Within DFT (r2SCAN), orthorhombic HgCd2MgS4 in Amm2, No. 38 is found to have a formation energy of -0.88 eV/atom. Within DFT-PBEsol, Ta2VSi2Ge in Cmmm is found to have a formation energy of -0.24 eV/atom. Within DFT (r2SCAN), Ti6C5 in C2/m is found to have a formation energy of -1.04 eV/atom. tetragonal AuIrTi4 in P4/mmm, No. 123 was studied in PET-OMat-S (machine-learned potential), where its formation energy equals -0.53 eV/atom. Within TM, tetragonal In3CuN2S2 in P-4m2, No. 115 is found to have a formation energy of -0.20 eV/atom. tetragonal NiPd2IrGe2 in P-4m2, No. 115 was studied in hybrid DFT (HSE06) (remark: doubtful: it includes the strain energy of another functional's geometry), where its formation energy equals -0.55 eV/atom. tetragonal CdAg2SiTe4 in I-42m, No. 121 was studied in DFT (r2SCAN), where its formation energy equals -0.22 eV/atom. Mg2ScPd in F-43m was studied in DFT (r2SCAN), where its formation energy equals -0.41 eV/atom. Within DFT (r2SCAN), tetragonal AgCoV4 in P4/mmm, No. 123 is found to have a formation energy of 0.12 eV/atom. Within RPA@r²SCAN, ZrTiSe4 in C2/m is found to have a formation energy of -1.33 eV/atom. Within MACE-MPA-0 (machine-learned potential), rhombohedral HgPb3Se3Te in R3m, No. 160 is found to have a formation energy of -0.39 eV/atom. monoclinic TeSe3O8 in Pm, No. 6 was studied in r²SCAN+D3(BJ), where its formation energy equals -0.81 eV/atom. Within DFT (r2SCAN), BeAg2GeTe3Se in P1 is found to have a formation energy of -0.24 eV/atom. monoclinic PdBaO3 in C2/m, No. 12 was studied in r²SCAN+D3(BJ) (remark: doubtful: it includes the strain energy of another functional's geometry), where its formation energy equals -1.68 eV/atom. orthorhombic CuAuSc in Cmcm, No. 63 was studied in hybrid DFT (HSE06) (remark: doubtful: it includes the strain energy of another functional's geometry), where its formation energy equals -0.56 eV/atom. Within DFT-PBEsol, hexagonal ScGaInP3 in P63mc, No. 186 is found to have a formation energy of -0.45 eV/atom. Within PET-OMat-S (machine-learned potential), tetragonal Ni2CaP2 in I4/mmm, No. 139 is found to have a formation energy of -0.87 eV/atom. Within DFT-PBEsol, PdNi3Ge2 in P4mm is found to have a formation energy of -0.39 eV/atom. Within optB88-vdW, tetragonal TaZrSi in P4/nmm, No. 129 is found to have a formation energy of -0.66 eV/atom. B4NP2As in Cm was studied in DFT-PBEsol, where its formation energy equals -0.25 eV/atom. Within PET-OMat-S (machine-learned potential), tetragonal Zn2Ca7SrBa2 in I4mm, No. 107 is found to have a formation energy of -0.05 eV/atom. trigonal Mn2EuAs2 in P-3m1, No. 164 was studied in DFT (r2SCAN) (remark: not the ground state; doubtful), where its formation energy equals -0.85 eV/atom. Within DFT (r2SCAN), Ti3S2Se4 in P-3m1 (remark: doubtful: it includes the strain energy of another functional's geometry) is found to have a formation energy of -1.37 eV/atom. Within DFT (LDA), FrRbK2OBr2 in I4mm is found to have a formation energy of -1.68 eV/atom. Within MS2, tetragonal Al2TeSe4 in I4/m, No. 87 (remark: doubtful: it includes the strain energy of another functional's geometry) is found to have a formation energy of -0.69 eV/atom. MoGaSb in I4mm was studied in AM05, where its formation energy equals -0.07 eV/atom. Within r²SCAN+D3(BJ)-ATM, rhombohedral AgLi4Cl5 in R-3m, No. 166 is found to have a formation energy of -1.83 eV/atom. tetragonal Cu2Rh4ZrHf5 in I4/mmm, No. 139 was studied in vdW-DF-cx (remark: doubtful: it includes the strain energy of another functional's geometry), where its formation energy equals -0.60 eV/atom. Within PET-OMat-S (machine-learned potential), rhombohedral IrCuS2 in R-3m, No. 166 is found to have a formation energy of -0.29 eV/atom. hexagonal Zr3Mg in P63/mmc, No. 194 was studied in PET-OMAD-S (machine-learned potential), where its formation energy equals 0.02 eV/atom. Within DFT-PBEsol, cubic RuMn4Ta in F-43m, No. 216 is found to have a formation energy of -0.16 eV/atom. cubic CsO4Br in F-43m, No. 216 was studied in DFT-PBEsol (remark: doubtful: two programs disagree under PBEsol), where its formation energy equals -0.50 eV/atom.